bare W(110) slab, reaction [C4H9S]* + ZrCl4 → Cl* + [C4H9S]ZrCl3 at a full inhibitor layer of butanethiol (bound by BuSH → C4H9S* + ½ H2; 6.1 per nm²), 1.48 nm² cell, gas at 10 Pa by transition-state theory on rev-vdW-DF2//r2SCAN+rVV10 (remark: not checked against measurements; from a constrained structure, not a true saddle; the final products' energy is unknown; the top may be a constrained point on the way into the layer; with estimated vibrations) => log10 of the net rate per site in s⁻¹, ignoring competing reactions (150 °C) -46.2, log10 of the net rate per site in s⁻¹, ignoring competing reactions (250 °C) -37.4, log10 of the net rate per site in s⁻¹, ignoring competing reactions (350 °C) -31.4
amorphous HfO2 surface bearing 6.7 OH groups per nm², reaction [C6H4N3]* + Hf(NMe2)4 → NMe2* + [C6H4N3]Hf(NMe2)3* (Hf(NMe2)4 = tetrakis(dimethylamido)hafnium) at a full inhibitor layer of benzotriazole (bound by benzotriazole + OH* → C6H4N3* + H2O; 4.2 per nm²), 1.19 nm² cell, gas at 10 Pa by transition-state theory on optB88-vdW//r2SCAN+rVV10 (remark: not checked against measurements; a product has no bond to the surface, and might desorb; from a constrained structure, not a true saddle; one patch of a glass that a learned potential made; with estimated vibrations) => log10 of the net rate per site in s⁻¹, ignoring competing reactions (150 °C) -25.1, log10 of the net rate per site in s⁻¹, ignoring competing reactions (250 °C) -21.8, log10 of the net rate per site in s⁻¹, ignoring competing reactions (350 °C) -19.5
Si(100)-(2×1) with one Si–NH2 and one Si–H per dimer and all Si–NH2 sites along the same edge of the row, reaction N-H* + MoO2Cl2 → N-MoOCl2(OH)* at a full inhibitor layer of butanethiol (bound by BuSH + NH2* → C4H9S* + NH3; 3.4 per nm²), less one molecule per cell,, 1.18 nm² cell, gas at 10 Pa by transition-state theory on HSE06-D3(BJ)//r2SCAN+rVV10 (remark: not checked against measurements; with estimated vibrations) => log10 of the rate constant of the reaction from the adsorbed state in s⁻¹ (400 °C) -4.9
Ru(0001)-(2×2)-O (0.25 ML, hcp sites), tetrakis(dimethylamido)hafnium adsorbed on a full inhibitor layer of (dimethylamino)trimethylsilane (bound by SiMe3(NMe2) → SiC3H9* + C2H6N*; 1.1 per nm²), less one molecule per cell,, 1.76 nm² cell by transition-state theory on rev-vdW-DF2//r2SCAN+rVV10 (remark: not checked against measurements; with estimated vibrations) => Arrhenius activation energy of molecular desorption (250 °C) 2.35 eV, log10 of the rate constant of molecular desorption in s⁻¹ (150 °C) -5.6, log10 of the rate constant of molecular desorption in s⁻¹ (250 °C) -0.2, log10 of the rate constant of molecular desorption in s⁻¹ (350 °C) 3.4
bare Mo(110) slab, reaction MoCl5 → MoCl5* (between the inhibitors) at a full inhibitor layer of hexanethiol (bound by HexSH → C6H13S* + ½ H2; 5.9 per nm²), less one molecule per cell,, 1.54 nm² cell, gas at 10 Pa by transition-state theory on optB88-vdW//r2SCAN+rVV10 (remark: not checked against measurements; from a constrained structure, not a true saddle; the inhibitors move aside, over an unknown barrier; the reference layer relaxed to a lower form; the top may be a constrained point on the way into the layer; with estimated vibrations) => log10 of the reaction probability per collision (400 °C) 0.0
wurtzite CoO(0001) with 5.7 bridging OH per nm² (a model of cobalt's native oxide), reaction Ru(acac)2(CO)2 → RuC12H14O6* (in which the surface's O-H bond parts; Ru(acac)2(CO)2 = bis(acetylacetonato)dicarbonylruthenium), 1.40 nm² cell by HSE06-D3(BJ)//r2SCAN+rVV10 (remark: r2SCAN+rVV10 missed its lab check on barriers; a lower, reacted state exists) => activation barrier (from the adsorbed state) 1.03 eV
bare Cu(100) slab, reaction Ru(EtCp)2 → C14H17Ru* + H* (by C-H scission; Ru(EtCp)2 = bis(ethylcyclopentadienyl)ruthenium), 1.01 nm² cell by r2SCAN+rVV10 => Bader charge of the reacting Cu atom at the transition state 0.22 e, Bader charge of the reacting C atom at the transition state -0.30 e, Bader charge of the reacting H atom at the transition state -0.07 e
TiN (100), bare, reaction C6H9* + H2 → BuCCH + H* at a full inhibitor layer of 1-hexyne (bound by BuCCH → C6H9* + ½ H2; 5.6 per nm²), 1.78 nm² cell by r2SCAN+rVV10 => H-C distance at the transition state (a bond that the reaction forms) 1.34 Å, H-H distance at the transition state (a bond that the reaction breaks) 1.03 Å, C-Ti distance at the transition state (a bond that the reaction breaks) 2.23 Å, lower bound on the transition state's imaginary frequency 863 cm-1, zero-point correction to the transition-state energy (relative to the separated reactants) 0.06 eV
amorphous SiO2 surface bearing 4.1 OH groups per nm², bis(cyclopentadienyl)nickel adsorbed, 1.45 nm² cell by r2SCAN+rVV10 (remark: one patch of a glass that a learned potential made; the slab has a lower form) => change in the cell's dipole moment on adsorption (positive if its positive end points outward) 0.06 e Å, zero-point correction to the adsorption energy 0.03 eV, harmonic entropy of adsorption (250 °C, 1 bar) -159 J/(mol K)
La2O3(0001) (hexagonal, hydroxylated, 10.0 OH/nm²), reaction O-H* + HfCl4 → O-HfCl3* + HCl at a full inhibitor layer of aniline (bound by aniline + OH* → C6H6N* + H2O; 3.3 per nm²), 1.20 nm² cell by ωB97M-V//r2SCAN+rVV10 (remark: not checked against measurements; the slab has a lower form; the surface has many forms, and lower ones may exist) => reaction energy (from the separated reactants to the separated products) 0.92 eV
bare TaN(100) (cubic, distorted), reaction BuSH → SBu* + H* (by S-H scission, on the surface's metal atoms; BuSH = butanethiol), 1.54 nm² cell by rev-vdW-DF2//r2SCAN+rVV10 (remark: r2SCAN+rVV10 missed its lab check on barriers; a structure isn't fully relaxed; its electronic state is in doubt; the ideal slab's distortion is peculiar to this cell) => activation barrier (from the adsorbed state) 0.13 eV, transition-state energy (relative to the separated reactants) -1.08 eV
bare amorphous Al2O3, HfCl4 adsorbed on a full inhibitor layer of aniline (bound by aniline → C6H6N* + H*; 2.7 per nm²), 1.11 nm² cell by transition-state theory on optB88-vdW//r2SCAN+rVV10 (remark: not checked against measurements; one patch of a glass that a learned potential made; with estimated vibrations) => Arrhenius activation energy of molecular desorption (250 °C) 1.30 eV, log10 of the rate constant of molecular desorption in s⁻¹ (150 °C) 3.1, log10 of the rate constant of molecular desorption in s⁻¹ (250 °C) 6.1, log10 of the rate constant of molecular desorption in s⁻¹ (350 °C) 8.1